Simulation summary

Compound	Space group	Functional	Result
rhombohedral CdSn4S2Se3	#160	HSE06	computed E_gap 0.96 eV
trigonal GaAlBAs3	#156	PBEsol	arithmetic mean of the Voigt and Reuss shear moduli 50.40 GPa; aggregate Young's modulus Y (VRH) 125.6 GPa; elastic tensor component C11 146.7 GPa; elastic tensor component C12 44.03 GPa; elastic tensor component C13 42.01 GPa
trigonal ZnAgCu	#156	HSEsol+SOC	mean atomic volume 14.3 A^3/atom
orthorhombic Mg2Pd2Sn	#71	HISS	computed E_gap 0.00 eV